DFT results

Compound; Space group; System; Theory; Work function φ [eV]
Zr2TiNi2 (110) surface; Pnnm, orthorhombic; nonmagnetic calculation; r2SCAN meta-GGA; 3.36
Sc3O4; Cmcm; (120) surface; r2SCAN meta-GGA; 2.66
Ti2TcPd5 (112) surface; Pmmm, orthorhombic; -; r2SCAN meta-GGA; 4.74
Ag7Au2 (2-1-11) surface; P-31m, trigonal; -; r2SCAN meta-GGA; 4.59
SrMgPd; Pnma; (112) surface; r2SCAN meta-GGA; 3.06
Y3Bi2O (001) surface; P4/nmm, tetragonal; -; r2SCAN meta-GGA; 3.71
Mg3InN (310) surface; Pm-3m, cubic; -; r2SCAN meta-GGA; 3.58
Nd2Ni2In (061) surface; Cmmm, orthorhombic; nonmagnetic calculation; r2SCAN meta-GGA; 3.20
BaNi5Ga3 (001) surface; P4/mbm, tetragonal; nonmagnetic calculation; r2SCAN meta-GGA; 1.36
TiSb; P213; (210) surface; r2SCAN meta-GGA; 4.23
LaMg8 (110) surface; I4/mmm, tetragonal; -; r2SCAN meta-GGA; 3.41
YNbRu2 (110) surface; Fm-3m, cubic; -; r2SCAN meta-GGA; 3.72